Calculated properties

We ran optB88-vdW//rev-vdW-DF2 on HCOO on Ir(111) with 2.5 Me-amd nm⁻² preadsorbed (1.61 nm² cell, Me-amd: N,N'-dimethylacetamidinate) (remark: the same calculation in rev-vdW-DF2 missed its lab check on clean surfaces) and found that its formation energy referenced to gas-phase H2O, CH4 and H2 is 0.94 eV.
When interstitial H near the interface of SiO2 on relaxed Si0.25Ge0.75(001) (8.7 Å into the Si0.25Ge0.75 from interface 1, bonded to 1 Ge + 1 Si at charge +1, bonded to 1 Si at charge -1, Fermi level at the VBM of Si0.25Ge0.75, against H2 molecules) is calculated with HSE06 hybrid DFT (remark: one site in one model; not checked against measurements), the defect formation energy E_f for q = 0 is 1.77 eV.
When O interstitial in amorphous In-Ga-Zn-O (In:Ga:Zn = 4:1:1) (at a site where it rests at charge 0 as a peroxide ion, with O bonded to Zn at 2.08 Å, In at 2.16 Å, and O bonded to In at 2.18 Å, In at 2.31 Å, Zn at 2.36 Å, Fermi level at the conduction band minimum, against ½O2) is calculated with HISS (remark: a learned potential made the glass; not checked against measurements, and a related check on crystals missed; one site in one model), the E^f (q = -2) is -1.40 eV.
We ran RPBE//rev-vdW-DF2 on Al(N(CH3)2)(dmap) adsorbed on Al-terminated Ni2Al3(10-11) (dmap: 1-dimethylamino-2-propoxide) (remark: the same calculation in rev-vdW-DF2 missed its lab check) and found that its energy of formation from Al(s), CH4(g), H2O(g), NH3(g) and H2(g) is 5.88 eV.
When interstitial O in amorphous In-Zn oxide (In:Zn = 1:2) (at a site where it rests at charge 0 as a peroxide ion, with O bonded to Zn at 1.97 Å, Zn at 2.08 Å, and O bonded to In at 2.13 Å, In at 2.23 Å, Zn at 2.42 Å, Fermi level at the conduction band minimum, against ½O2) is calculated with HISS (remark: a learned potential made the glass; not checked against measurements, and a related check on crystals missed; one site in one model; includes a lasting rearrangement of the glass), the E^f (q = -2) is -0.97 eV.
When interstitial C near the interface of SiO2 on the polar faces of 4H-SiC (model 3) (1.3 Å into the amorphous SiO2 from interface 1, the Si face, (0001), of 4H-SiC against SiO2, bonded to 1 O + 1 Si at charge +2, bonded to 1 O + 2 Si at charge -2, Fermi level at the VBM of 4H-SiC, against graphite) is calculated with r2SCAN meta-GGA (remark: one site in one model; includes a wider rearrangement of the stack; not checked against measurements), the defect formation energy E_f for q = +2 is 4.16 eV, the defect formation energy E_f for q = +1 is 3.54 eV, the defect formation energy E_f for q = 0 is 3.60 eV, the defect formation energy E_f for q = -1 is 6.05 eV and the defect formation energy E_f for q = -2 is 8.99 eV.
We ran r2SCAN+rVV10//rev-vdW-DF2 on Rh(cod)Cp adsorbed on Rh(211) precovered with 7.9 O per nm² (1.78 nm² cell, cod: 1,5-cyclooctadiene) (remark: the same calculation in rev-vdW-DF2 missed its lab check on clean surfaces; the slab's lower magnetic state isn't used) and found that its formation energy (against Rh(cod)Cp(g)) is -1.75 eV and its change in adsorption energy relative to the clean surface (positive = weaker binding) is 2.01 eV.
When Zn-on-Hf substitutional defect near the amorphous HfO2/amorphous In3GaZn2O8 heterointerface (0.9 Å inside a-HfO2 from interface #2, 8 oxygen neighbours, Fermi level at the amorphous In3GaZn2O8 VBM, relative to bulk hcp Zn and hcp Hf) is calculated with HSE06 hybrid DFT (remark: one site in one model; includes a wider rearrangement of the stack; not converged with the cell's size; a hybrid's energy for a metal is a doubtful reference; not checked against measurements), the defect formation energy E_f for q = +2 is 7.17 eV.
When atomic H adsorbed on Co/Si-terminated CoSi(100) precovered with 5.1 I per nm² (1.17 nm² cell) is calculated with rev-vdW-DF2 (remark: this method missed its lab check on clean surfaces; the search may have missed a lower arrangement of the layer), the energy of formation from H2(g) is -0.16 eV and the change in adsorption energy relative to the clean surface (positive = weaker binding) is 0.06 eV.
We ran optB88-vdW//rev-vdW-DF2 on cyclo[C(CH3)CHCCHCH] on the Al-terminated (110) surface of D0₂₃ ZrAl3 (remark: the same calculation in rev-vdW-DF2 missed its lab check) and found that its ΔE_form (ref. CH4(g) and H2(g)) is 5.78 eV.
When PH2 on Al-terminated NiAl(100) is calculated with rev-vdW-DF2 (remark: this method missed its lab check), the ΔE_form (ref. PH3(g) and H2(g)) is -1.59 eV.
When an interstitial O defect in the near-interface region of an amorphous HfO2/monolayer MoS2 stack (3.7 Å into the amorphous HfO2 from interface 2, bonded to 1 Hf + 1 O at charge +1, bonded to 3 Hf at charge -2, Fermi level at the VBM of monolayer MoS2, against O2 molecules) is calculated with HSE06+D3(BJ) (remark: one site in one model; the defect moves or rebonds away from this site; not checked against measurements), the defect formation energy E_f for q = 0 is 0.65 eV.